formula	functional	remark	result
amorphous hafnium barium oxynitride (Ba/(Hf+Ba) = 0.12, N/(N+O) = 0.41)	r2SCAN+rVV10	a learned potential made the glass	density 9.196 g cm⁻³; Young's modulus 130 GPa; ⟨CN_cation⟩ 6.00; mean bond length ⟨d⟩ 2.228 Å; energy of formation -2.82 eV atom⁻¹
amorphous Si₀.₅₉K₀.₂₁Al₀.₁B₀.₁O₁.₅₉	r2SCAN+rVV10	a learned potential made the glass	mean bond length ⟨d⟩ 2.052 Å; energy of formation -2.88 eV atom⁻¹
amorphous Si50Ti19Y17La14 oxide	r2SCAN+rVV10	a learned potential made the glass	density 3.808 g cm⁻³; Young's modulus 82.0 GPa; ⟨CN_cation⟩ 5.15; mean bond length ⟨d⟩ 2.021 Å; energy of formation -3.30 eV atom⁻¹
amorphous Ca–Mg–La (70 at.% Ca, 20 at.% Mg and 10 at.% La)	r2SCAN	a learned potential made the glass	density 2.007 g cm⁻³; mean coordination number ⟨r⟩ 12.3; mean bond length ⟨d⟩ 3.791 Å; energy of formation 0.0518 eV atom⁻¹
amorphous silicon-boron-nitrogen-hydrogen (16 at.% Si, 18 at.% B, 36 at.% N and 30 at.% H, 2.051 g/cm3)	r2SCAN+rVV10	a learned potential made the glass	Young's modulus 94.6 GPa; mean bond length ⟨d⟩ 1.606 Å; energy of formation -0.710 eV atom⁻¹; hydrostatic pressure P 1.2 GPa
amorphous lanthanum scandium oxynitride (Sc/(La+Sc) = 0.5, N/(N+O) = 0.05)	r2SCAN+rVV10	a learned potential made the glass	density 5.251 g cm⁻³; Young's modulus 99.3 GPa; ⟨CN_cation⟩ 6.04; mean bond length ⟨d⟩ 2.302 Å; energy of formation -3.62 eV atom⁻¹
amorphous As41S36Se23	r2SCAN+rVV10	a learned potential made the glass	density 3.662 g cm⁻³; Young's modulus 14.5 GPa; mean coordination number ⟨r⟩ 2.42; mean bond length ⟨d⟩ 2.341 Å; energy of formation -0.0549 eV atom⁻¹
amorphous Si20Ag18S62	r2SCAN with HSE06's shift	a learned potential made the glass; this method failed a lab check: Tauc gap, between like materials	calculated E_g (Tauc) 2.46 eV
amorphous Ta50La30Nb11Ti9 oxide	r2SCAN	a learned potential made the glass	static relative permittivity 20.4
amorphous Al₀.₅Mg₀.₃₆Si₀.₁₄O₁.₃₉	r2SCAN	a learned potential made the glass	ΔE_f -3.014 eV atom⁻¹
amorphous silicon lanthanum boron zirconium oxynitride (La/(Si+La+B+Zr) = 0.21, B/(Si+La+B+Zr) = 0.15, Zr/(Si+La+B+Zr) = 0.05, N/(N+O) = 0.4)	r2SCAN	a learned potential made the glass	static relative permittivity 11.0
amorphous Sb26Ge18S56	r2SCAN+rVV10	a learned potential made the glass	density 3.750 g cm⁻³; Young's modulus 21.2 GPa; mean coordination number ⟨r⟩ 2.64; mean bond length ⟨d⟩ 2.413 Å; energy of formation -0.206 eV atom⁻¹
amorphous Si61K30Al9 oxide	r2SCAN	a learned potential made the glass	static relative permittivity 5.51
amorphous Ta80Ba20 oxide	r2SCAN	a learned potential made the glass	static relative permittivity 17.2
amorphous Si₀.₇₅Zr₀.₂₅O₂	r2SCAN	a learned potential made the glass	static relative permittivity 5.86
amorphous As₀.₁₁Te₀.₅Se₀.₃₉	r2SCAN+rVV10	a learned potential made the glass	density 5.224 g cm⁻³; Young's modulus 18.1 GPa; mean coordination number ⟨r⟩ 2.30; mean bond length ⟨d⟩ 2.639 Å; energy of formation 0.0752 eV atom⁻¹